Simulation summary

Crystal & Space group & Functional & Absorption of a small sphere in water (400 to 700 nm) [μm²/μm³] & Absorption of a small sphere in water (700 to 1350 nm) [μm²/μm³] \\
\hline
Hf$_2$Pd$_2$Sn & P4/mbm & r2SCAN & 13 & 3.6 \\
ScCu$_2$Au & I4/mmm & r2SCAN & 17 & 6.5 \\